Calculated properties

formula	symmetry	theory	result
kesterite-type Cu₂ZnSiTe₄	-	r²SCAN	volume 26.6 Å^3/atom
triclinic TaWO₅	#2	HSE06, on the structure from r2SCAN+U, of the electrons alone, at long wavelengths	refractive index 2.598; optical anisotropy Δn 0.348
hexagonal La₃AgGeS₇	#173	HSE06 with spin-orbit coupling where it matters, over all directions	electron band mass 0.98 m_0
rhombohedral Pb₄Zr₃TeO₁₃	#160	r2SCAN+rVV10	magnetic moment per atom 0.00 μB per atom